Computed values

With r2SCAN, we obtain for the (130) surface of orthorhombic Mn₅Al [Cmmm] a surface energy γ of 1.9 J/m^2.
With r2SCAN, we obtain for the (151) surface of orthorhombic MnCoB₃ [Cmcm] a surface energy γ of 2.1 J/m^2.
With r2SCAN, we obtain for the (114) surface of orthorhombic Pd₆Au₅Ge [Immm] a surface energy γ of 1.4 J/m^2.
Calculations on the (100) surface of SrSiN2 [P21/c] with r2SCAN+rVV10 yield a surface energy γ of 0.8 J/m^2.
With r2SCAN, we obtain for the (112) surface of tetragonal MnFeSn₄ [I422] a surface energy γ of 0.8 J/m^2.
Calculations on the (001) surface of tetragonal Ca₂Ni₆P₅ [I4/mmm] (nonmagnetic calculation) with r2SCAN yield a surface energy γ of 1.2 J/m^2.
Calculations on the (010) surface of triclinic CuMn₂Ti₃(PO₄)₆ [P1] with r2SCAN (remark: may be polar) yield a surface energy γ of 0.7 J/m^2.
Calculations on the (001) surface of SrPd4Si [Pnma] with r2SCAN yield a surface energy γ of 1.1 J/m^2.
Calculations on the (411) surface of tetragonal KAg₉Zn₂ [I4₁/amd] with r2SCAN yield a surface energy γ of 0.8 J/m^2.
Calculations on the (103) surface of tetragonal YCo₂B₂ [I4/mmm] (nonmagnetic calculation) with r2SCAN yield a surface energy γ of 2.2 J/m^2.
With r2SCAN+rVV10, we obtain for the (101̄2) surface of trigonal Cd₂MnTe₃ [P3m1] a surface energy γ of 0.5 J/m^2.
Calculations on the (210) surface of orthorhombic ordered CdSe₀.₇₅S₀.₂₅ [Pmn2₁] with r2SCAN+rVV10 yield a surface energy γ of 0.5 J/m^2.
Calculations on the (201) surface of KAlH4 [P4/mmm] with r2SCAN (remark: perhaps lowered by a distortion) yield a surface energy γ of 0.3 J/m^2.
Calculations on the (331) surface of fcc iridium [Fm3̄m] with r2SCAN yield a surface energy γ of 3.0 J/m^2.
With r2SCAN+rVV10, we obtain for the (011) surface of davidlloydite (Zn₃(AsO₄)₂·4H₂O) a surface energy γ of 0.6 J/m^2.
With r2SCAN+rVV10, we obtain for the (021) surface of K2Pb2Se3 [C2/c] a surface energy γ of 0.4 J/m^2.